{"formula": "rhombohedral LaZrN2", "sg": "#166", "case": "C-for-N substitution, 1 in 14", "xc": "TASK", "density of states within about 0.4 eV of the Fermi level [states/eV per atom]": 0.246}
{"formula": "tetragonal MgRh4Ge6", "sg": "#121", "xc": "hybrid DFT (HSE06)", "density of states within about 0.4 eV of the Fermi level [states/eV per atom]": 0.154}
{"formula": "VCu5Al2", "sg": "Pmmm", "case": "neutral Al vacancy (site 2 of 2), 32-atom cell", "xc": "DFT (PBEsol)", "density of states within about 0.4 eV of the Fermi level [states/eV per atom]": 0.474, "net spin moment of the cell [μB]": 0.000, "largest spin moment on one atom [μB]": 0.954}
{"formula": "orthorhombic Ba2CuO3", "sg": "#71", "case": "Se-for-O substitution (next to 1 Cu), 1 in 15", "xc": "DFT (LDA)", "density of states within about 0.4 eV of the Fermi level [states/eV per atom]": 0.140}
{"formula": "triclinic Y6As2SbBi3", "sg": "#2", "case": "La-for-Y substitution (next to 3 As and 3 Bi), 1 in 18", "xc": "DFT (PBEsol)", "density of states within about 0.4 eV of the Fermi level [states/eV per atom]": 0.202}
{"formula": "triclinic MgV4O10", "sg": "#2", "xc": "DFT (PBEsol)", "density of states within about 0.4 eV of the Fermi level [states/eV per atom]": 0.284, "spin polarisation near the Fermi level [%]": 74.29, "largest spin moment on one atom [μB]": 0.688}
{"formula": "1T-ZrTe2", "sg": "P-3m1", "case": "Li substituting for Zr, 1 in 9", "xc": "DFT (LDA)", "density of states within about 0.4 eV of the Fermi level [states/eV per atom]": 0.380}
{"formula": "tetragonal La4Ni3Sb8", "sg": "#115", "case": "Bi-for-Sb substitution (site 3 of 4), 12.5% Bi", "xc": "rev-vdW-DF2", "density of states within about 0.4 eV of the Fermi level [states/eV per atom]": 0.585}
{"formula": "cubic Sc6Sn2N", "sg": "#225", "xc": "DFT (r2SCAN)", "density of states within about 0.4 eV of the Fermi level [states/eV per atom]": 1.030}
{"formula": "tetragonal InAu7Ge2", "sg": "#139", "case": "Ni-for-Au substitution (4-fold site), 14.3% Ni", "xc": "SOGGA", "density of states within about 0.4 eV of the Fermi level [states/eV per atom]": 0.405}
{"formula": "trigonal MoCrC2", "sg": "#164", "case": "neutral Cr vacancy (site 2 of 2), 32-atom cell", "xc": "r²SCAN+rVV10", "density of states within about 0.4 eV of the Fermi level [states/eV per atom]": 0.508}
{"formula": "trigonal HfTa2Cr8Al", "sg": "#156", "xc": "HSE03", "density of states within about 0.4 eV of the Fermi level [states/eV per atom]": 0.557}